Computed values

Compound  Space group  System  Functional  Remark  Calculated band gap [eV]  experimental value
KNaTaNbO6  Pmmm  -  DFT (LDA)  -  1.8  -
beta-LiSn  I41/amd  (001) surface, 10.7 Å film  r2SCAN+SOC  -  0.0  bulk LiSn (phase not stated): band gap 0 eV (metallic, no gap)
WSi₂C₃ (100)  Imm2, #44  slab thickness = 6.1 Å  EV93  -  0.0  -
NiSiSe  Pca2₁, #29  -  DFT (LDA)  doubtful: the k-points may have missed a band edge, or a crossing of bands  0.2  -